Crystal	Space group	Case	Method	Remark	Result
Mg₂TiIr₅B₂	P4/mbm, No. 127	Mg and Ti on each other's sites, charge: 0	r²SCAN	-	ΔE for site exchange of a nearby atom pair 0.16 eV
CsK₂Ho(PO₄)₂	P3̄m1, No. 164	K antisite on the Ho site	r2SCAN with HSE06 band edges	further charges may be stable	photoluminescence linewidth at 300 K for recombination of a conduction-band electron with the defect in charge state -1 0.88 eV
BaMn₂F₆	P3̄1m, No. 162	(101̄0)-oriented surface, terminated by half a layer of BaF₂, with Mn beneath	r2SCAN+U	-	site-projected magnetic moment of the outermost Mn atoms 4.09 Bohr magnetons
ZnInGaO₄	R3m, No. 160	substitutional Ce on the Zn site	HSE	further charges may be stable	transition level ε(2+/1+) measured from the VBM 2.12 eV; transition level ε(2+/1+) measured down from the CBM 0.91 eV
bixbyite Sc₂O₃	-	neutral O vacancy, q=0	RPA+ on HSE06's orbitals	this method missed its lab check	defect formation energy (reference: ½ O₂, isolated molecule) 7.12 eV
Y3CuO6	P-1	(1-10) surface, ending in O over O and O	r²SCAN	-	E_surf 0.96 J m-2
ZnN4H8Te	P21	(001) surface, ending in H over H (out of HTe), NH (out of N2H3), N, half a plane of H, NH2 (out of N2H3), H, Te (out of HTe) and Zn	r2SCAN+rVV10	-	energy of occupied surface states above the valence band maximum 0.18 eV; lowest empty surface level below the bottom of the conduction band 0.20 eV; isotropic part of the surface stress tensor (positive for tension) 0.2 N/m
C₈H₂₀Cl₄N₂Pb	P2₁/c, No. 14	self-trapped electron	r2SCAN+rVV10	By its imaginary polar vibration the perfect crystal would distort at 0 K, and these numbers are for the undistorted form	E_trap 0.25 eV; depth of the level below the bottom of the conduction band 1.31 eV; structural distortion energy ΔE_dist 1.06 eV; migration barrier 0.18 eV
Sc₂SeS₂	Immm, No. 71	(103)-oriented surface, S-terminated, with Sc₂Se beneath	r²SCAN	-	outward relaxation of surface S atoms relative to the slab center 0.29 Å
LaAgTiO₄	P4/nmm, No. 129	(101)-oriented surface, O-terminated, with La beneath	r²SCAN	-	calculated surface gap 1.56 eV
Ba₂Hf₃O₈	C2/m, No. 12	Ba vacancy	r2SCAN with HSE06 band edges	-	number of unpaired electrons per defect of charge +4 0.00; number of unpaired electrons per defect of charge +3 1; number of unpaired electrons per defect of charge +2 0.00; number of unpaired electrons per defect of charge -1 1; number of unpaired electrons per defect of charge -2 0.00
matlockite-type SrClF	P4/nmm	interstitial Cl, in the growth that favours it most	r2SCAN with HSE06 band edges	further charges may be stable	formation energy (E_F = E_g/2) 2.81 eV